Calculated properties

Within optB88-vdW, SrGa6 (space group P4/mmm) is found to have a density of states within about 0.4 eV of the Fermi energy of 0.307 states/eV per atom. A (100)-oriented film of Ba3Pd7In2 (about 14 Å thick (on the ordered crystal's own axes), with Al for the outermost In) was studied in DFT-PBEsol (remark: doubtful: a label or description may not fit the structure that was computed), where its average nearest-neighbor distance equals 2.781 angstrom, its thickness t measured between outermost atomic centres equals 12.40 angstrom and its substituent–host NN distance in the slab equals 2.462 angstrom. Within DFT-PBEsol, LaVO4 (100) (space group P4/nbm) (11.5 Å film) is found to have a specific surface energy of 0.46 J m-2. Within DFT-PBEsol, BaGa3Al4 (space group P4/mmm) (remark: doubtful) is found to have a density of states within about 0.4 eV of the Fermi energy of 0.263 states/eV per atom. Ni3Sn-type Ti3In was studied in DFT (LDA), where its density of states within about 0.4 eV of the Fermi energy equals 1.326 states/eV per atom. Fe6Co3Ni3Pt2 (space group Amm2) was studied in DFT-PBEsol, where its cell volume per atom equals 11.6 Å^3/atom. Within vdW-DF2, ZrRhGe (space group Pnma) is found to have a density of states within about 0.4 eV of the Fermi energy of 0.659 states/eV per atom. The (100) surface of In3Ga2Te3Se2 (space group I4/mmm) (6.2 Å film) was studied in DFT (r2SCAN), where its E_vac − EF equals 4.62 eV. Hg2SeTe (100) (space group Pmn2_1) (4.5 Å film) was studied in hybrid DFT (HSE06), where its electron affinity χ equals 3.72 eV. The neutral point defect v(Ti) (site 1 of 3) in Ti5Ru4Zn (space group P4/mmm) (40-atom cell) was studied in DFT (r2SCAN), where its mean radial displacement of the defect's first coordination shell (positive outward) equals 0.011 angstrom and its largest displacement magnitude among host-lattice atoms equals 0.145 angstrom. MnNiF6 (11-20) (space group R-3) (12.4 Å film) was studied in hybrid DFT (HSE06), where its magnetization M equals 0.62 μB/atom. Within ωB97X, P substituting for Sb in RbKNaSb (space group F-43m) (1 in 8) is found to have a calculated largest eigenvalue gap in the neighborhood of the Fermi level of 5.533 eV and a calculated HOMO-LUMO gap of 5.533 eV. A (100)-oriented film of Ag8Ge (about 9 Å thick, with Zn for the outermost Ag) was studied in DFT-PBEsol, where its density of states within about 0.2 eV of the Fermi energy equals 0.263 states/eV per atom. Within hybrid DFT (HSE06), a (100)-oriented film of Ta6Nb (about 10 Å thick ({210} on the underlying cubic axes), with Zr for the outermost Ta) is found to have a calculated band gap of 0.00 eV. The point defect Pb(Bi) in CsBiSe2 (space group R-3m) (1 in 7) was studied in hybrid DFT (HSE06), where its calculated largest eigenvalue gap in the neighborhood of the Fermi level equals 0.946 eV, its calculated HOMO-LUMO gap equals 0.505 eV, its net magnetic moment of the simulation cell (spin only) equals 1 μ_B and its maximum site-projected spin moment equals 0.130 μ_B. A (110)-oriented film of LaCu2SnSb (about 9 Å thick ({100} on the underlying tetragonal axes), with Zn for the outermost Cu) was studied in optPBE-vdW, where its density of states within about 0.2 eV of the Fermi energy equals 0.277 states/eV per atom. Within r2SCANh, the point defect Sc(In) in InAl2BN4 (space group P-42m) (1 in 8) is found to have a calculated largest eigenvalue gap in the neighborhood of the Fermi level of 3.339 eV and a calculated HOMO-LUMO gap of 3.339 eV. Within PET-OMat-S (machine-learned potential), W substituting for Sr in SrCa2YPt (space group P2/m) (1 in 6) is found to have a substitution energy E_sub of 3.92 eV. Within DFT (r2SCAN), the (0001) surface of Sc4HfAl2 (space group R-3m) (7.3 Å film) is found to have a specific surface energy of 1.28 J m-2. Within HSE12s, Hf5Fe4Pd (space group P4/mmm) (remark: doubtful) is found to have a density of states within about 0.2 eV of the Fermi energy of 0.211 states/eV per atom. Al2InGa3As2Sb4 (space group C2) was studied in hybrid DFT (HSE06), where its calculated band gap equals 0.00 eV. Within DFT-PBEsol, the (001) surface of NpSb (space group Fm-3m) (12.2 Å film) is found to have a magnetization M of 1.99 μB/atom. Cu2Au3Sn (space group P1) was studied in DFT (LDA), where its ΔEf equals -0.03 eV/atom. Within DD-r2SCANH, Cd2Nb2O7 (space group C2/m) is found to have an optical absorption threshold at 10 per micron of 5.984 eV, a power reflection coefficient at 589 nm of 9.437 %, a n(589 nm) of 1.887, an absorption index k at 589 nm of 0.000, a n(193 nm) of 2.501 and an absorption index k at 193 nm of 0.512.